Computed values

ZnV2O4 [I41/a] | r2SCAN+U | enthalpy of formation -2.34 eV per atom
YZr2Bi [Cmcm] | r²SCAN | enthalpy of formation -0.56 eV per atom
La-123 (La-123) | r²SCAN | enthalpy of formation -2.03 eV per atom
tetragonal LaAgIn5 [P4/mmm] | GGA-PBEsol | enthalpy of formation -0.32 eV per atom
ilmenite-type NaNbO3 [R-3] | optB86b-vdW | enthalpy of formation -2.67 eV per atom [experiment: NaNbO3 (Pbcm): formation enthalpy = -1315.9 kJ/mol (298 K)]
monoclinic Li3CuV4O12 [C2] | r2SCAN+rVV10 | enthalpy of formation -2.40 eV per atom
1T'-tantalum ditelluride [C2/m] | r2SCAN+D4 | enthalpy of formation -0.43 eV per atom
orthorhombic Nb2BN [Cmcm] | GGA-PBEsol | enthalpy of formation -1.07 eV per atom
SrPt2Cd4 [P42/mnm] | r2SCAN+rVV10 | enthalpy of formation -0.51 eV per atom
BaW2O6 [Cmcm] | r²SCAN | enthalpy of formation -2.58 eV per atom
Ti2Al3 [P4/m] | r²SCAN | enthalpy of formation -0.46 eV per atom
orthorhombic Al2VO5 [Cmcm] | r²SCAN | enthalpy of formation -3.01 eV per atom
half-Heusler MnNiSb [F-43m] | r²SCAN | enthalpy of formation -0.38 eV per atom
tetragonal NiGeTeO6 [P4_2nm] | r2SCAN+U | enthalpy of formation -1.46 eV per atom
monoclinic Li5TaO5 [C2/m] | r2SCAN+rVV10 | enthalpy of formation -2.56 eV per atom
trirutile cobalt tantalate | r2SCAN+U | enthalpy of formation -2.81 eV per atom
Gd2ZrO5 [C2/c] | r²SCAN | enthalpy of formation -3.69 eV per atom
SrNH [Pnma] | optB86b-vdW | enthalpy of formation -0.81 eV per atom
tetragonal Na2CdSnS4 [I-4] | HSEsol | enthalpy of formation -0.89 eV per atom
antiperovskite tetramanganese nitride | r²SCAN | enthalpy of formation -0.31 eV per atom [experiment: formation enthalpy = -30 kcal/mol (ε)]
orthorhombic Y4ThAs5 [Immm] | r²SCAN | enthalpy of formation -1.79 eV per atom
trigonal Ti2VC3 [P-3m1] | r²SCAN | enthalpy of formation -0.84 eV per atom
monoclinic Ga3AlN4 [Pm] | HSE | enthalpy of formation -0.79 eV per atom
tetragonal aluminum selenide [I4_1md] | r2SCAN+rVV10 | enthalpy of formation -0.97 eV per atom [experiment: Al2Se3 (monoclinic, Cc): formation enthalpy = -566.9 kJ/mol (298.15 K)]
HgPt2S3 [P-3m1] | r²SCAN | enthalpy of formation -0.45 eV per atom
Mg3Ni2O6 [C2/m] | r²SCAN | enthalpy of formation -1.98 eV per atom
orthorhombic arsenic dioxide [Pnma] | HSE06+D3 | enthalpy of formation -1.18 eV per atom [experiment: As2O4 (phase not stated): formation enthalpy = -734.8 kJ/mol, or -1.269 eV/atom (298 K)]
trigonal GeSb4Se4 [P-3m1] | HSE | enthalpy of formation -0.15 eV per atom
monoclinic Co3Ni8 [C2/m] | r²SCAN | enthalpy of formation 0.00 eV per atom
Sc2TeS [R3m] | r²SCAN | enthalpy of formation -1.72 eV per atom
orthorhombic Zr2Co2Zn [Immm] | r²SCAN | enthalpy of formation -0.27 eV per atom
cubic Zr3TaC4 [Pm-3m] | r²SCAN | enthalpy of formation -0.93 eV per atom